First-principles data

1. CsCl-type AlSc: DFT-PBE elastic constant C44 88.82 GPa, Poisson's ratio (Hill average) 0.272
2. γ-indium(II) selenide (R3m, no. 160): optB88-vdW elastic constant C44 9.32 GPa, Poisson's ratio (Hill average) 0.276
3. Cd2GeSiO6 (R3): MACE-MPA-0 (machine-learned potential) elastic constant C44 28.55 GPa, Poisson's ratio (Hill average) 0.340, longitudinal speed of sound in a polycrystal 6.016 km/s, transverse speed of sound in a polycrystal 2.964 km/s, elastic Debye temperature 442.0 K
4. HfN3NbZr (P3m1, no. 156): PET-OMat-S (machine-learned potential) elastic constant C44 172.8 GPa, Poisson's ratio (Hill average) 0.295, longitudinal speed of sound in a polycrystal 6.569 km/s, transverse speed of sound in a polycrystal 3.541 km/s, elastic Debye temperature 519.8 K
5. ordered InP0.75Sb0.25 (R3m, no. 160): PET-OMAD-S (machine-learned potential) elastic constant C44 17.17 GPa, Poisson's ratio (Hill average) 0.323, Vickers hardness (empirical estimate) 3.390 GPa, longitudinal speed of sound in a polycrystal 4.104 km/s, transverse speed of sound in a polycrystal 2.099 km/s, elastic Debye temperature 232.1 K
6. Al2Co6Mn3Sb (P-3m1, no. 164): PET-OMat-S (machine-learned potential) elastic constant C44 88.62 GPa
7. rock salt vanadium monocarbide: AM05 elastic constant C44 195.2 GPa, Poisson's ratio (Hill average) 0.219, longitudinal speed of sound in a polycrystal 10.24 km/s, transverse speed of sound in a polycrystal 6.141 km/s, elastic Debye temperature 981.2 K; vs experimental value: Poisson's ratio = 0.22 (cubic)
8. InKSe2 (P-4m2, no. 115): SevenNet-l3i5 (machine-learned potential) (remark: doubtful: the cell is unstable against strain in DFT) elastic constant C44 2.79 GPa, Poisson's ratio (Hill average) 0.385, longitudinal speed of sound in a polycrystal 2.941 km/s, transverse speed of sound in a polycrystal 1.270 km/s, elastic Debye temperature 128.0 K
9. ordered BiTeCl0.5I0.5 (P3m1, no. 156): PET-OMAD-S+D3(BJ) (machine-learned potential) elastic constant C44 16.40 GPa, Poisson's ratio (Hill average) 0.304
10. BaPdCdGa2 (P4/nmm): MACE-MPA-0 (machine-learned potential) elastic constant C44 23.57 GPa
11. Co2Ni2Pd (R-3m, no. 166): EAM (force field) elastic constant C44 58.08 GPa, Poisson's ratio (Hill average) 0.335, longitudinal speed of sound in a polycrystal 5.200 km/s, transverse speed of sound in a polycrystal 2.592 km/s, elastic Debye temperature 378.7 K
12. GdLaO2Se (P3m1, no. 156): MACE-MPA-0 (machine-learned potential) elastic constant C44 58.63 GPa, Poisson's ratio (Hill average) 0.287, longitudinal speed of sound in a polycrystal 4.911 km/s, transverse speed of sound in a polycrystal 2.685 km/s, elastic Debye temperature 330.6 K
13. RbGe2AsBr2 (P-6m2): DFT-PBEsol elastic constant C44 23.88 GPa, Poisson's ratio (Hill average) 0.300, longitudinal speed of sound in a polycrystal 3.506 km/s, transverse speed of sound in a polycrystal 1.873 km/s, elastic Debye temperature 207.1 K
14. C2SiTi (P3m1, no. 156): PET-MAD-S 1.6 (machine-learned potential) elastic constant C44 74.01 GPa, Poisson's ratio (Hill average) 0.257, longitudinal speed of sound in a polycrystal 9.561 km/s, transverse speed of sound in a polycrystal 5.470 km/s, elastic Debye temperature 798.8 K
15. In2PSb (P3m1): DFT-PBE elastic constant C44 18.88 GPa, Poisson's ratio (Hill average) 0.287, Vickers hardness (empirical estimate) 3.342 GPa, longitudinal speed of sound in a polycrystal 3.822 km/s, transverse speed of sound in a polycrystal 2.088 km/s, elastic Debye temperature 220.1 K
16. NiSiTi (P-62m, no. 189): SevenNet-0 (machine-learned potential) elastic constant C44 82.92 GPa, Poisson's ratio (Hill average) 0.337, longitudinal speed of sound in a polycrystal 6.857 km/s, transverse speed of sound in a polycrystal 3.401 km/s, elastic Debye temperature 481.6 K
17. Na2O6SbTa (R-3, no. 148): SevenNet-l3i5 (machine-learned potential) elastic constant C44 59.57 GPa, Poisson's ratio (Hill average) 0.275, longitudinal speed of sound in a polycrystal 6.270 km/s, transverse speed of sound in a polycrystal 3.492 km/s, elastic Debye temperature 505.0 K
18. rhombohedral germanium monoselenide (R3m, no. 160): DFT-PBEsol elastic constant C44 45.37 GPa, Poisson's ratio (Hill average) 0.215, longitudinal speed of sound in a polycrystal 4.124 km/s, transverse speed of sound in a polycrystal 2.485 km/s, elastic Debye temperature 293.2 K
19. O8SiTiZr2 (I-4m2, no. 119): rigid-ion Morse (force field) elastic constant C44 57.32 GPa, Poisson's ratio (Hill average) 0.339, longitudinal speed of sound in a polycrystal 8.630 km/s, transverse speed of sound in a polycrystal 4.256 km/s, elastic Debye temperature 627.7 K
20. Co4MnNi3 (P-4m2, no. 115): SevenNet-l3i5 (machine-learned potential) elastic constant C44 132.9 GPa, Poisson's ratio (Hill average) 0.268, longitudinal speed of sound in a polycrystal 5.675 km/s, transverse speed of sound in a polycrystal 3.194 km/s, elastic Debye temperature 474.4 K
21. ordered ZnS0.6Se0.4 (I-4m2, no. 119): PET-OMat-S (machine-learned potential) elastic constant C44 41.57 GPa, Poisson's ratio (Hill average) 0.291, longitudinal speed of sound in a polycrystal 4.820 km/s, transverse speed of sound in a polycrystal 2.615 km/s, elastic Debye temperature 312.3 K
22. BaHfO2S (P4/mmm, no. 123): CHGNet 0.3.0 (machine-learned potential) elastic constant C44 26.21 GPa, Poisson's ratio (Hill average) 0.306, longitudinal speed of sound in a polycrystal 4.929 km/s, transverse speed of sound in a polycrystal 2.604 km/s, elastic Debye temperature 328.4 K
23. ruthenium oxide (P42/mnm, no. 136): PET-MAD-S 1.6 (machine-learned potential) elastic constant C44 120.1 GPa, Poisson's ratio (Hill average) 0.306
24. Al2NP (P3m1, no. 156): PET-OMat-S (machine-learned potential) elastic constant C44 53.67 GPa, Poisson's ratio (Hill average) 0.274, Vickers hardness (empirical estimate) 9.060 GPa, longitudinal speed of sound in a polycrystal 8.452 km/s, transverse speed of sound in a polycrystal 4.719 km/s, elastic Debye temperature 630.8 K